compound, space group, method, remark, E_form [eV/atom]
MoSiC2, P3m1, MS1, -, 0.3
RbIrS2, R3m, DFT-r2SCAN, -, -0.9
orthorhombic NaO3, #44, DFT-HSE06, -, -0.4
rhombohedral MnCo4Ga3, #166, DFT-HSE06, doubtful, -0.2
trigonal ReSSe, #156, r2SCAN+D3(BJ), -, -0.3
Ti3Pd3GeSi2, P-62m, DFT-PBEsol, -, -0.8
tetragonal Pd2Au2Al, #139, DFT-r2SCAN, -, -0.5
hexagonal YP2, #191, DFT (LDA), -, -0.8
trigonal Sr2CaMg6Sb6, #162, DFT-r2SCAN, -, -0.9
Ba2AsPS6, R3, mBEEF, doubtful: it includes the strain energy of another functional's geometry, -1.2
rhombohedral TaNb3Mo3Al, #146, DFT-HSE06, doubtful: it includes the strain energy of another functional's geometry, -0.1
tetragonal LiAgZnBr4, #82, optB88-vdW, -, -1.2
orthorhombic Ti3TaNb2Mn3Ru3, #35, AM05, doubtful: it includes the strain energy of another functional's geometry, -0.4
orthorhombic Bi4O4TeS, #65, DFT-PBEsol, -, -1.0
tetragonal MgTiPt2, #123, DFT-HSE06, doubtful: it includes the strain energy of another functional's geometry, -1.0
tetragonal InNi2Sn, #123, AM05, -, -0.1
tetragonal KTlH2F4, #97, vdW-DF2, -, -2.2
rhombohedral HgBe3S3Se, #160, DFT-r2SCAN, -, -0.8
In7As3Sb4, R3m, PET-MAD-S 1.6+D3(BJ) (machine-learned potential), -, -0.3
trigonal ZnCd5Te6, #157, DFT-PBEsol, -, -0.4
tetragonal NiAu3, #123, RPA@r2SCAN, -, 0.0
orthorhombic RuRh3Au4, #21, DFT-r2SCAN, -, 0.3
tetragonal SrPdRhGe2, #119, DFT (LDA), -, -0.8
monoclinic ordered Cd0.4Hg0.4Zn0.2S, #8, DFT-PBEsol, -, -0.5
tetragonal CaAgMgSi2, #119, DFT-r2SCAN, -, -0.4
BaSbO3, R-3, DFT-PBEsol, -, -2.1
orthorhombic Ca2PdGe, #38, LDA+SOC, doubtful: it includes the strain energy of another functional's geometry, -0.7
tetragonal PbMgSSe, #115, DFT-r2SCAN, -, -0.9
monoclinic NiGa2S4, #12, rVV10, -, -0.7
orthorhombic Pb3CdTe4, #47, SevenNet-l3i5 (machine-learned potential), -, -0.4
hexagonal HfTaNi6, #187, AM05, -, -0.5
monoclinic Cu2CdGeS3Se, #8, DFT-HSE06, -, -0.5